DFT results

1. Ti2VO5 [C2/c]: r2SCAN+U with independent particles and r2SCAN+U's gap polarization anisotropy of the absorption onset 0.13 eV, independent-particle electronic dielectric constant 10.30, optical absorption coefficient α at 589 nm 14.75 per μm, theoretical maximum solar cell efficiency for a film 50 nm thick 12.3 %
2. TiFeAs [P-62m]: r²SCAN atomic volume 13.9 Å³ per atom